Calculated properties

When orthorhombic Cd3Zn2SeTe4 (No. 44) is calculated with GGA-PBEsol, the volume is 30.3 Å³ per atom. We ran r²SCAN on the (110) surface of Cs2TaBr6 (Fm-3m) (3.8 Å film) and found that its density of states within about 0.2 eV of the Fermi level is 1.493 states/eV per atom. When a neutral Rh vacancy in V6RhCo (Pm-3) (32-atom cell) is calculated with r²SCAN, the density of states within about 0.4 eV of the Fermi level is 1.043 states/eV per atom. When tetragonal Lu2Au2Sn (No. 136) is calculated with HISS, the calculated band gap is 0.00 eV.